First-principles data

subsurface H_i in Mo(100), least strongly bound atom of the H adlayer (10.1 nm⁻², 8 per cell), lowest-energy site at a depth of up to 2.15 Å, other adatoms remaining on the surface
functional: rev-vdW-DF2
remark: this method missed its lab check on pure metals
energy with respect to surface-adsorbed H: 0.98 eV

subsurface interstitial H under the Ru(10-10) surface, the most weakly bound atom of an adsorbed layer of 10.1 H atoms/nm² (7 per cell), with the others left on the surface, most stable site up to 2.15 Å deep
functional: BEEF-vdW on rescaled rev-vdW-DF2 geometries
remark: the same calculation in rev-vdW-DF2 missed its lab check on pure metals
energy with respect to surface-adsorbed H: 0.82 eV

subsurface H (interstitial) at stepped Rh(211), least strongly bound atom of the H adlayer (9.9 nm⁻², 7 per cell), lowest-energy site at a depth of up to 2.15 Å, other adatoms remaining on the surface
functional: RPBE on rescaled rev-vdW-DF2 geometries
remark: the same calculation in rev-vdW-DF2 missed its lab check on pure metals
energy with respect to surface-adsorbed H: 0.53 eV